r2SCAN gives SnGeSi (Ima2, orthorhombic) an electronic density of states near the Fermi level (within about 0.2 eV) of 0.051 states/eV per atom.
r2SCAN predicts that the (001) surface of Nb$_{2}$W$_{5}$ (C2/m, monoclinic) (t$_{film}$ = 10.5 Å) has an electronic density of states near the Fermi level (within about 0.2 eV) of 0.764 states/eV per atom.